Computed values

With PBE+D3(BJ), we obtain for Janus SnSSe a cell parameter a of 3.749 Å, a unit cell dimension c of 5.895 Å, a theoretical density of 5.317 g cm⁻³, a mean NN distance of 2.640 Å and an average spacing between neighboring layers of 5.895 Å.

Calculations on CsCl-type MnHg with DFT-PBE yield a cell parameter a of 3.309 Å. Measurements on it find a = 3.318 Å (B2, powder, 297 K, 52.4 at.% Mn by analysis, X-ray diffraction).